Calculated properties

* monoclinic β-Ga2O3 (C2/m) with 2.78% of the O atoms replaced by Cl (1.6×10²¹ cm⁻³), periodic array of neutral dopants, site beside 3 Ga (1 of them tetrahedral), at the undoped r2SCAN lattice, site symmetry m: r2SCAN meta-GGA (remark: not checked against measurements) average first-shell distance around chlorine 2.348 angstrom, shortest nearest-neighbour bond length at the chlorine atom 2.292 angstrom, largest distance from Cl to a nearest neighbor 2.376 angstrom, displacement Δr of Cl relative to the host lattice site 0.39 angstrom, mean NN distance dNN of the replaced atom (undoped host) 1.909 angstrom, average relative lattice constant change expected on relaxing the supercell 0.843 %